Calculated properties

β-gallium oxide, oxygen vacancy defect, most stable geometry for each charge state
functional: HSE
remark: not checked against measurements
lowest eigenvalue of the elastic dipole tensor in charge state 0 (positive for lattice expansion): -9.9 eV
intermediate eigenvalue of the elastic dipole tensor in charge state 0 (positive for lattice expansion): -1.3 eV
largest eigenvalue of the defect force-dipole tensor at charge 0 (positive when the defect expands the lattice): 1.1 eV

isolated neutral Li–Li atom pair, lowest-lying electronic state obtained
functional: scalar-relativistic r2SCAN
ΔE from the lowest to the next-lowest electronic configuration found at R = 0.9 Å: 0.37 eV
ΔE from the lowest to the next-lowest electronic configuration found at R = 1 Å: 0.34 eV
ΔE from the lowest to the next-lowest electronic configuration found at R = 1.1 Å: 0.28 eV
ΔE from the lowest to the next-lowest electronic configuration found at R = 1.2 Å: 0.18 eV
ΔE from the lowest to the next-lowest electronic configuration found at R = 1.3 Å: 0.07 eV
ΔE from the lowest to the next-lowest electronic configuration found at R = 1.4 Å: 0.07 eV